First-principles data

formula, case, theory, remark, transition level above valence band of amorphous InGaZnO4 (+5/+1) [eV]
"O-vacancy defect with SH added, near the a-SiO2/a-InGaZnO4 heterointerface", 1.3 Å from interface 1 on the amorphous InGaZnO4 side, TASK, one site in one model; the glass itself may hold the carrier; the passivant doesn't stay bonded at the defect; includes a wider rearrangement of the stack; an unsure charge correction; the same calculation in HSE06 missed its lab check, 0.81